compound, symmetry, case, theory, remark, result
Li₂O₃Ta, No. 12, -, DFT-PBEsol, -, lowest ω_opt(Γ) (< 0 if imaginary) 115.1 cm-1
Mg4CdZn3O8, P1, -, DFT-r2SCAN, -, unit-cell edge length a 3.293 angstrom; length of lattice vector b 6.183 angstrom; lattice parameter c 10.21 angstrom
AuBaPd₂, No. 166, -, DFT-PBEsol, without LO-TO splitting, highest phonon wavenumber at q = 0 (without LO–TO splitting) 179 cm-1
CaPTeY, No. 160, -, DFT-HSE06, -, incompressibility 59 GPa
GeNi₃PtSi₃, No. 146, "neutral missing Pt atom (v_Pt), 32-atom supercell", r²SCAN+SOC, -, electronic DOS in a window of about ±0.4 eV centered on the Fermi energy 0.390 states/eV per atom
Fe2Co, P-6m2, "(11-20) surface, 3.6 Å film", DFT-PBEsol, -, mean NN distance 2.339 angstrom; slab thickness between the outermost nuclei 2.738 angstrom; smallest interatomic separation 2.309 angstrom
MgZn2-type EuMg₂, -, -, DFT-r2SCAN, -, electronic DOS in a window of about ±0.4 eV centered on the Fermi energy 1.654 states/eV per atom; spin polarisation near the Fermi level 60.98 %; largest single-site spin moment (m_max) 7.151 μB
CaN₂Ti, No. 59, -, DFT-HSE06, -, calculated widest band gap in the vicinity of the Fermi level 1.850 eV; calculated energy of the lowest unoccupied state relative to the highest occupied state 1.850 eV